| crystal | case | functional | remark | smallest bonded N–Ti distance [Å] | largest bonded N–Ti distance [Å] |
|---|---|---|---|---|---|
| TiN(111), with a full layer of F in the places of the next N | surface N atom (bonded to 6 Ti; 2.3 Å below the surface's top heavy atom; one of 12 alike) | r2SCAN+rVV10 | an idealized termination | 2.04 | 2.11 |